CaZr5N6 (C2/m), (010) surface, 4.9 Å film / r²SCAN / work function: 2.95 eV
Zr3NbN3 (001) surface (Cmcm), d_slab = 11.5 Å / HSE / calculated band gap: 0.00 eV
CoPTe (Pbca) / r²SCAN / elastic Debye temperature: 477.3 K
In4GeSb2S (Fmm2) / PET-OMat-S (machine-learned potential) / volume: 32.9 Å³ per atom
Hf2Zr2NbN5 (110) surface (I4mm), d_slab = 6.7 Å / GGA-PBEsol / surface energy: 1.64 J/m²
MgRhZn (I4/mmm) / HSE / density of states within about 0.2 eV of the Fermi level: 0.325 states/eV per atom
Zr4Ru3PtGe4 (Pm) / r²SCAN / density: 9.473 g/cm³ / mean distance to the nearest neighbour: 2.607 Å / lattice constant a: 6.576 Å / lattice constant b: 4.058 Å / lattice constant c: 7.578 Å / β of the conventional cell: 90.25 °
Cd6SeTe5 (P3m1), neutral point defect Se_Te (site 1 of 5), supercell of 36 atoms / GGA-PBEsol / calculated widest gap near the Fermi level: 0.382 eV / calculated gap between filled and empty levels: 0.382 eV
KInO2 (P63/mmc), (11-20) surface, 6.6 Å film / GGA-PBEsol / surface energy: 0.84 J/m²
YSc2AlC (P4/mmm), neutral Y vacancy, 30-atom cell, from the pure elements / r2SCAN+SOC / formation energy: 4.83 eV
MgCd2Te2Se (P1) / HSE / formation energy: -0.80 eV per atom
orthorhombic Cu2GeSe3, point defect Au_Ge, 1 out of 5 / GAM (remark: doubtful: it includes the strain energy of another functional's geometry) / substitution energy: 1.19 eV
Hf2ZrS4Se2 (P3m1), I substituting for Se (next to 3 Hf), 1 in 8 / rVV10 (remark: doubtful) / net spin moment of the cell: 0.273 μB / largest spin moment on one atom: 0.031 μB
Ti5CN4 (I4/mmm), neutral Ti vacancy (next to 4 C and 2 N), 50-atom cell / HISS / density of states within about 0.4 eV of the Fermi level: 0.257 states/eV per atom
NbMnPd14 (P4/mmm), neutral point defect Vac_Pd (site 3 of 5), 32-atom supercell, referenced to the pure elements / GGA-PBEsol / formation energy: 1.81 eV
scheelite-type EuVO4 (001) surface, d_slab = 8.5 Å / GGA-PBEsol / largest spin moment on one atom: 6.093 μB
TiNiAl5 (P4/mmm), Pt substituting for Ni, 1 in 4 / DFT-LDA (remark: doubtful: it includes the strain energy of another functional's geometry) / substitution energy: -0.69 eV
Mg6ZrO8 (Fm-3m), S substituting for O (5-fold site), 1 in 32 / r2SCAN+D3(BJ) / substitution energy: 3.71 eV
Si3Ge2Sn (I-4m2), neutral point defect Vac_Si (next to 2 Ge and 2 Si), supercell of 30 atoms / GGA-PBEsol (remark: doubtful: a label or description may not fit the structure that was computed) / calculated gap between filled and empty levels: 0.000 eV
YRhNiB2C (I-4m2) / GGA-PBEsol / density of states within about 0.4 eV of the Fermi level: 0.213 states/eV per atom
Sc3In3AlN7 (R3m), neutral point defect Sc_In (site 2 of 3), 42-atom supercell, referenced to the pure elements / PET-MAD-S 1.6 (machine-learned potential) / formation energy: -4.65 eV
Rh4Pt5Zn (101) surface (P4/mmm), d_slab = 10.8 Å / HSE (remark: doubtful: it includes the strain energy of another functional's geometry) / surface energy: 2.13 J/m²
BaMgCu (101) surface (P4/nmm), d_slab = 7.8 Å / r²SCAN / surface energy: 0.61 J/m²
ScSbSe2Te, sheet / AM05 (remark: doubtful) / electron affinity: 3.72 eV
BeZn3Te4 (I-42m) / TM (remark: doubtful: it includes the strain energy of another functional's geometry) / formation energy: -0.33 eV per atom
NbPtSi (Pnma) / BEEF-vdW (remark: doubtful: it includes the strain energy of another functional's geometry) / formation energy: -0.77 eV per atom
Co2P2O7 (P21/c) / AM05 (remark: not the ground state) / largest spin moment on one atom: 2.622 μB
Hf4Ti3C3N4 (R3m), point defect B_C (site 3 of 3), with 16.7% boron / r²SCAN / density of states within about 0.4 eV of the Fermi level: 0.297 states/eV per atom
InGa3Al2As6 (Pm), neutral point defect Vac_Ga (site 2 of 3), supercell of 48 atoms / HSE / calculated widest gap near the Fermi level: 1.273 eV / calculated gap between filled and empty levels: 0.000 eV
Ca2SF2 (10-11) surface (P-3m1), d_slab = 9.0 Å / GGA-PBEsol / ionization energy: 2.31 eV
Bi3AsS6 (Cmc21), Sb substituting for Bi (site 1 of 2), 16.7% Sb / HSE (remark: doubtful: the cells may differ in a second way, such as a distortion that only some of them made, so their differences needn't come from the stated change) / lattice constant a: 10.89 Å / lattice constant b: 14.32 Å / lattice constant c: 6.982 Å / mean distance from the doped site to its 7 nearest neighbours: 3.010 Å / change in volume per atom: 2.994 %
TiSnTaS6 (Cm), sheet, 2 layers / r2SCAN+rVV10+SOC / cleavage energy: 0.33 J/m²